Computed values

transition-state theory on rev-vdW-DF2//r2SCAN+rVV10 run on Si0.5Ge0.5(100) surface in which each Si–Ge dimer has OH on Si and H on Ge, with the OH alternating between the two sides of the row, tetrakis(dimethylamido)hafnium adsorbed, 1.22 nm² surface unit cell, gas-phase pressure of 10 Pa (remark: not checked against measurements; one random arrangement of the alloy) finished: log10 of the equilibrium fractional coverage by the intact molecule, ignoring reactions (250 °C) = -12.1
transition-state theory on rev-vdW-DF2//r2SCAN+rVV10 run on bare Ru(0001), HfCl4 adsorbed on a full inhibitor layer of 1-hexene (bound by BuCHCH2 → C6H11* + ½ H2; 4.4 per nm²), 1.57 nm² cell, gas at 10 Pa (remark: not checked against measurements; with estimated vibrations) finished: log10 of the equilibrium fractional coverage by the intact molecule, ignoring reactions (250 °C) = -9.4
transition-state theory on optB88-vdW//r2SCAN+rVV10 run on amorphous SiO2 surface with an OH density of 4.1 nm⁻², trihydrido(trimethylamine)aluminium adsorbed on a full inhibitor layer of (dimethylamino)trimethylsilane (bound by SiMe3(NMe2) + H* → SiC3H9* + C2H7N; 2.8 per nm²), 1.45 nm² surface unit cell, gas-phase pressure of 10 Pa (remark: not checked against measurements; one patch of a glass that a learned potential made; the slab has a lower form; with estimated vibrations) finished: log10 of the equilibrium fractional coverage by the intact molecule, ignoring reactions (250 °C) = -7.3
transition-state theory on rev-vdW-DF2//r2SCAN+rVV10 run on bare copper(100), MoCl5 adsorbed on a full inhibitor layer of (dimethylamino)trimethylsilane (bound by SiMe3(NMe2) → SiC5H14N* + ½ H2; 2.0 per nm²), 1.01 nm² surface unit cell, gas-phase pressure of 10 Pa (remark: not checked against measurements; the adsorbed precursor is ionized, so this holds only at about one per cell; with estimated vibrations) finished: log10 of the equilibrium fractional coverage by the intact molecule, ignoring reactions (400 °C) = -3.0
transition-state theory on ωB97M-V//r2SCAN+rVV10 run on bare amorphous HfO2, tetrakis(tert-butoxo)hafnium adsorbed, 1.19 nm² cell, gas at 10 Pa (remark: not checked against measurements; crowded by its periodic images; one patch of a glass that a learned potential made) finished: log10 of the equilibrium fractional coverage by the intact molecule, ignoring reactions (250 °C) = 0.0
transition-state theory on r2SCAN+rVV10 run on bare TiN(100) surface, Co(CO)3(NO) adsorbed, 1.16 nm² surface unit cell, gas-phase pressure of 10 Pa (remark: not checked against measurements; its electronic state is in doubt; the adsorbed molecule has a nearly broken bond) finished: log10 of the equilibrium fractional coverage by the intact molecule, ignoring reactions (250 °C) = 0.0
transition-state theory on optB88-vdW//r2SCAN+rVV10 run on bare molybdenum(110), tris(tert-butoxy)(hydroxy)silane adsorbed on a full inhibitor layer of (dimethylamino)trimethylsilane (bound by SiMe3(NMe2) → SiC5H14N* + ½ H2; 2.0 per nm²), 1.54 nm² surface unit cell, gas-phase pressure of 10 Pa (remark: not checked against measurements; with estimated vibrations) finished: log10 of the equilibrium fractional coverage by the intact molecule, ignoring reactions (250 °C) = -7.1
transition-state theory on rev-vdW-DF2//r2SCAN+rVV10 run on amorphous Ta2O5 surface with an OH density of 4.7 nm⁻², dicarbonyl(methylcyclopentadienyl)(nitrosyl)molybdenum adsorbed, 1.27 nm² surface unit cell, gas-phase pressure of 10 Pa (remark: not checked against measurements; one patch of a glass that a learned potential made; the slab has a lower form) finished: log10 of the equilibrium fractional coverage by the intact molecule, ignoring reactions (250 °C) = -5.2
transition-state theory on r2SCAN+rVV10 run on bare tungsten(110), (diisopropylamino)silane adsorbed on a full inhibitor layer of aniline (bound by aniline → C6H6N* + ½ H2; 2.7 per nm²), 1.48 nm² surface unit cell, gas-phase pressure of 10 Pa (remark: not checked against measurements; the inhibitors move aside, over an unknown barrier; with estimated vibrations) finished: log10 of the equilibrium fractional coverage by the intact molecule, ignoring reactions (250 °C) = 0.0
transition-state theory on HSE06-D3(BJ)//r2SCAN+rVV10 run on amorphous Al2O3 with 7.2 OH per nm², MoO2Cl2 adsorbed on a full inhibitor layer of (dimethylamino)dimethyl(octyl)silane (bound by SiMe2(nOct)(NMe2) + H* → SiC10H23* + C2H7N; 2.7 per nm²), less one molecule per cell,, 1.11 nm² cell, gas at 10 Pa (remark: not checked against measurements; it binds more strongly between the inhibitors; one patch of a glass that a learned potential made; rates may be too high at low temperature; the slab has a lower form; with estimated vibrations) finished: log10 of the equilibrium fractional coverage by the intact molecule, ignoring reactions (400 °C) = -8.6
transition-state theory on optB88-vdW//r2SCAN+rVV10 run on OH-covered wurtzite CoO(0001) (5.7 bridging OH/nm²) as a model for the native oxide on Co, bis(ethylcyclopentadienyl)ruthenium adsorbed on a full inhibitor layer of (dimethylamino)trimethylsilane (bound by SiMe3(NMe2) + H* → SiC3H9* + C2H7N; 2.8 per nm²), 1.40 nm² surface unit cell, gas-phase pressure of 10 Pa (remark: not checked against measurements; this method nearly closes the oxide's gap; with estimated vibrations) finished: log10 of the equilibrium fractional coverage by the intact molecule, ignoring reactions (250 °C) = -7.4
transition-state theory on HSE06-D3(BJ)//r2SCAN+rVV10 run on hydroxylated rutile SnO2(110) carrying 4.7 terminal OH per nm² and 4.7 bridging OH per nm², tricarbonyl(2,3-dimethylbutadiene)ruthenium adsorbed, 1.29 nm² surface unit cell, gas-phase pressure of 10 Pa (remark: not checked against measurements; sensitive to the slab's thickness) finished: log10 of the equilibrium fractional coverage by the intact molecule, ignoring reactions (250 °C) = -7.7